* Rb2SrSn2Se4 in C2/m: HISS calculated minimum direct band gap 1.386 eV
* GaAl3P2As2 in P3m1: DFT-HSE06 calculated minimum direct band gap 2.148 eV
* InSiS3 in C2/m, sheet, 1-layer: HSE06+D3 (remark: doubtful: this method may have relaxed the cell to another structure than the given one) calculated minimum direct band gap 2.172 eV, hole conductivity effective mass (directional harmonic mean) 0.774 m_e
* CdHg4Se2Te3(11-20) slab in R3m, thickness t = 6.8 Å: DFT-HSE06 calculated minimum direct band gap 1.483 eV
* GeSi5 in P21/m, (001) surface, 9.5 Å film, hydrogen-capped: HISS calculated minimum direct band gap 1.975 eV
* La2AuP2O(110) slab in C2/m, thickness t = 11.9 Å: MS1 calculated minimum direct band gap 0.625 eV
* Pb2SnSSe2(010) slab in Imm2, thickness t = 12.0 Å: HSEsol calculated minimum direct band gap 1.458 eV
* FrNa2P in Pmmn: DFT-HSE06 calculated minimum direct band gap 0.694 eV